Ge₂HfO₈Zr (I4̄), neutral Li at an interstitial site, 24-atom cell, μ_i = μ_i(pure element) by GGA-PBE -> defect formation enthalpy ΔH_f 1.30 eV
Ge₃Hf₃N₈ (R3), neutral H at an interstitial site, 28-atom cell, μ_i = μ_i(pure element) by GGA-PBEsol -> defect formation enthalpy ΔH_f 0.55 eV
Hf2Ge (I4/mcm), neutral Hf vacancy, 24-atom cell, Ge-rich by GGA-PBE -> defect formation enthalpy ΔH_f 2.95 eV
antifluorite GeMg₂, neutral Li at an interstitial site, supercell size: 24 atoms, chemical potential limit: Mg-rich by GGA-PBEsol -> defect formation enthalpy ΔH_f 0.02 eV